{"formula": "InGaZnO4 with an amorphous structure", "case": "In atom (bonded to 6 O; 3.63 Å from the defect) at an O vacancy holding one H (charge -1; as H on metal; the missing O was bonded to 3 In and 1 Zn; nearest metals In at 2.1 Å, Zn at 2.3 Å, In at 2.5 Å, In at 2.8 Å and Ga at 3.0 Å)", "xc": "DFT (r2SCAN)", "remark": "such values missed their lab check, which had only other elements; a learned potential made the glass; it may ionize in a larger cell; metals trap two of the electrons, and in HSE06 such forms are almost never as stable as charge +1; includes a lasting rearrangement of the glass", "¹¹⁵In NMR quadrupolar coupling parameter C_Q [MHz]": 222, "quadrupole asymmetry parameter η": 0.49}
{"formula": "amorphous phase of In-Ga-Zn-O with 10:1:1 cation stoichiometry", "case": "In atom (bonded to 5 O; 2.14 Å from the defect) at an O vacancy (charge +2; the missing O was bonded to 4 In; nearest metals In at 2.1 Å, In at 2.4 Å, In at 2.6 Å, In at 2.6 Å and Zn at 3.4 Å)", "xc": "HSE06 on r2SCAN geometries", "remark": "such values missed their lab check, which had only other elements; a learned potential made the glass", "¹¹⁵In NMR quadrupolar coupling parameter C_Q [MHz]": 205}
{"formula": "amorphous phase of In-Ga-Zn-O with 3:1:1 cation stoichiometry", "case": "In atom (with a share of the trapped electrons; neighbours O at 2.14, 2.21 and 2.26 Å; nearest metal Ga at 3.13 Å; 1.3 Å from the defect) at an O vacancy (charge 0; the missing O was bonded to 2 In and 1 Zn; nearest metals In at 1.3 Å, In at 2.2 Å, Zn at 2.8 Å, Ga at 3.2 Å and In at 3.5 Å)", "xc": "DFT (r2SCAN)", "remark": "such values missed their lab check, which had only other elements; a learned potential made the glass; includes a lasting rearrangement of the glass; the sign means little, as η is near 1", "¹¹⁵In NMR quadrupolar coupling parameter C_Q [MHz]": -296, "quadrupole asymmetry parameter η": 0.90}
{"formula": "amorphous In-Ga-Zn oxide (In:Ga:Zn = 1:1:4)", "case": "In atom (bonded to 5 O; to 6 O without the defect; 3.77 Å from the defect) at interstitial H (charge -1; as H on metal; nearest metals Zn at 1.6 Å, Zn at 1.7 Å, Zn at 2.9 Å, Ga at 3.2 Å and In at 3.5 Å)", "xc": "LAK on r2SCAN geometries", "remark": "such values missed their lab check, which had only other elements; a learned potential made the glass; usually not the lowest form at this charge; includes a lasting rearrangement of the glass", "¹¹⁵In NMR quadrupolar coupling parameter C_Q [MHz]": -210}
{"formula": "amorphous phase of In-Ga-Zn-O with 5:1:3 cation stoichiometry", "case": "In atom (bonded to 6 O at 2.09 to 2.30 Å), melt-quench model no. 3, without defects", "xc": "LAK on r2SCAN geometries", "remark": "such values missed their lab check, which had only other elements; a learned potential made the glass", "¹¹⁵In NMR quadrupolar coupling parameter C_Q [MHz]": -193}
{"formula": "amorphous In-Ga-Zn oxide (In:Ga:Zn = 5:1:6)", "case": "In atom (bonded to 5 O; 3.65 Å from the defect) at an O vacancy (charge 0; the missing O was bonded to 1 In, 1 Ga and 2 Zn; nearest metals Ga at 1.7 Å, In at 1.8 Å, Zn at 1.9 Å, Zn at 2.8 Å and Zn at 2.9 Å)", "xc": "HSE06 on r2SCAN geometries", "remark": "such values missed their lab check, which had only other elements; a learned potential made the glass", "¹¹⁵In NMR quadrupolar coupling parameter C_Q [MHz]": 232}
{"formula": "In2O3 with an amorphous structure", "case": "In atom (bonded to 7 O; to 6 O without the defect; 3.66 Å from the defect) at an O vacancy (charge 0; the missing O was bonded to 4 In; nearest metals In at 1.6 Å, In at 1.8 Å, In at 2.4 Å, In at 2.5 Å and In at 3.7 Å)", "xc": "HSE06 on r2SCAN geometries", "remark": "such values missed their lab check, which had only other elements; a learned potential made the glass", "¹¹⁵In NMR quadrupolar coupling parameter C_Q [MHz]": -117}
{"formula": "amorphous In-Ga-Zn oxide (In:Ga:Zn = 2:2:1)", "case": "In atom (bonded to 5 O and 1 H; to 6 O without the defect; 1.93 Å from the defect) at interstitial H (charge -1; as H on metal; nearest metals Zn at 1.9 Å, In at 1.9 Å, In at 2.1 Å, In at 3.2 Å and In at 3.3 Å)", "xc": "HSE06 on r2SCAN geometries", "remark": "such values missed their lab check, which had only other elements; a learned potential made the glass; usually not the lowest form at this charge", "¹¹⁵In NMR quadrupolar coupling parameter C_Q [MHz]": -151}
{"formula": "In-Zn-O in the amorphous phase (In:Zn at. ratio 1:3)", "case": "In atom (bonded to 6 O; 4.00 Å from the defect) at an O vacancy (charge 0; the missing O was bonded to 2 In and 2 Zn; nearest metals Zn at 1.6 Å, Zn at 1.8 Å, In at 1.9 Å, In at 2.8 Å and Zn at 2.9 Å)", "xc": "HSE06 on r2SCAN geometries", "remark": "such values missed their lab check, which had only other elements; a learned potential made the glass", "¹¹⁵In NMR quadrupolar coupling parameter C_Q [MHz]": 258}
{"formula": "amorphous In-Ga-Zn oxide (In:Ga:Zn = 2:1:2)", "case": "In atom (bonded to 6 O at 2.13 to 2.36 Å), defect-free, quenched sample 2", "xc": "LAK on r2SCAN geometries", "remark": "such values missed their lab check, which had only other elements; a learned potential made the glass", "¹¹⁵In NMR quadrupolar coupling parameter C_Q [MHz]": 148}
{"formula": "amorphous In-Ga-Zn oxide (In:Ga:Zn = 2:1:1)", "case": "In atom (bonded to 6 O; 3.91 Å from the defect) at interstitial H (charge -1; as a hydroxyl; nearest metals Ga at 2.4 Å, Ga at 2.7 Å, In at 2.7 Å, Ga at 2.8 Å and Ga at 3.1 Å)", "xc": "DFT (r2SCAN)", "remark": "such values missed their lab check, which had only other elements; a learned potential made the glass; the structure isn't a minimum in HSE06; it may ionize in a larger cell; metals trap two of the electrons, and in HSE06 such forms are almost never as stable as charge +1", "¹¹⁵In NMR quadrupolar coupling parameter C_Q [MHz]": -159, "quadrupole asymmetry parameter η": 0.73}
{"formula": "In-Zn-O in the amorphous phase (In:Zn at. ratio 2:1)", "case": "In atom (bonded to 6 O; 3.51 Å from the defect) at interstitial H (charge +1; as a hydroxyl; nearest metals Zn at 2.7 Å, In at 2.7 Å, In at 2.9 Å, Zn at 3.0 Å and In at 3.2 Å)", "xc": "DFT (r2SCAN)", "remark": "such values missed their lab check, which had only other elements; a learned potential made the glass", "¹¹⁵In NMR quadrupolar coupling parameter C_Q [MHz]": 247, "quadrupole asymmetry parameter η": 0.22}
{"formula": "amorphous phase of In-Ga-Zn-O with 4:1:1 cation stoichiometry", "case": "In atom (neighbours O at 2.05, 2.15, 2.17 and 2.30 Å; H at 1.86 Å; nearest metal Zn at 3.42 Å; 1.86 Å from the defect) at an O vacancy holding one H (charge +1; as H on metal; the missing O was bonded to 2 In and 1 Ga; nearest metals In at 2.0 Å, In at 2.2 Å, Ga at 2.9 Å, In at 3.3 Å and In at 3.9 Å)", "xc": "DFT (r2SCAN)", "remark": "such values missed their lab check, which had only other elements; a learned potential made the glass; includes a lasting rearrangement of the glass", "¹¹⁵In NMR quadrupolar coupling parameter C_Q [MHz]": -253, "quadrupole asymmetry parameter η": 0.64}
{"formula": "In-Zn-O in the amorphous phase (In:Zn at. ratio 5:1)", "case": "In atom (bonded to 6 O; 3.90 Å from the defect) at an O vacancy (charge +2; the missing O was bonded to 4 In and 1 Zn; nearest metals Zn at 2.2 Å, In at 2.5 Å, In at 2.6 Å, In at 2.7 Å and In at 2.8 Å)", "xc": "HSE06 on r2SCAN geometries", "remark": "such values missed their lab check, which had only other elements; a learned potential made the glass", "¹¹⁵In NMR quadrupolar coupling parameter C_Q [MHz]": 206}
{"formula": "amorphous phase of In-Ga-Zn-O with 3:1:2 cation stoichiometry", "case": "In atom (bonded to 5 O at 2.05 to 2.31 Å), melt-quench model no. 1, without defects", "xc": "DFT (r2SCAN)", "remark": "such values missed their lab check, which had only other elements; a learned potential made the glass", "¹¹⁵In NMR quadrupolar coupling parameter C_Q [MHz]": -206, "quadrupole asymmetry parameter η": 0.39}
{"formula": "amorphous In-Ga oxide (In:Ga = 3:1)", "case": "In atom (bonded to 5 O; 2.88 Å from the defect) at interstitial H (charge +1; as a hydroxyl; nearest metals In at 2.8 Å, Ga at 2.9 Å, In at 2.9 Å, In at 3.1 Å and In at 3.1 Å)", "xc": "DFT (r2SCAN)", "remark": "such values missed their lab check, which had only other elements; a learned potential made the glass; includes a lasting rearrangement of the glass", "¹¹⁵In NMR quadrupolar coupling parameter C_Q [MHz]": 199, "quadrupole asymmetry parameter η": 0.67}
{"formula": "In-Ga-O in the amorphous phase (In:Ga at. ratio 1:5)", "case": "In atom (bonded to 6 O; 3.87 Å from the defect) at interstitial H (charge -1; as H on metal; nearest metals Ga at 1.6 Å, In at 2.5 Å, Ga at 3.0 Å, Ga at 3.2 Å and Ga at 3.5 Å)", "xc": "LAK on r2SCAN geometries", "remark": "such values missed their lab check, which had only other elements; a learned potential made the glass; usually not the lowest form at this charge", "¹¹⁵In NMR quadrupolar coupling parameter C_Q [MHz]": 153}
{"formula": "In-Ga-O in the amorphous phase (In:Ga at. ratio 1:1)", "case": "In atom (with a share of the trapped electrons; neighbours O at 2.11, 2.16, 2.24, 2.25 and 2.28 Å; nearest metal In at 2.91 Å; 2.39 Å from the defect) at an O vacancy holding one H (charge -1; as H on metal; the missing O was bonded to 3 In and 1 Ga; nearest metals In at 2.0 Å, Ga at 2.1 Å, In at 2.2 Å, In at 2.4 Å and Ga at 3.2 Å)", "xc": "DFT (r2SCAN)", "remark": "such values missed their lab check, which had only other elements; a learned potential made the glass; it may ionize in a larger cell; metals trap two of the electrons, and in HSE06 such forms are almost never as stable as charge +1", "¹¹⁵In NMR quadrupolar coupling parameter C_Q [MHz]": -122, "quadrupole asymmetry parameter η": 0.39}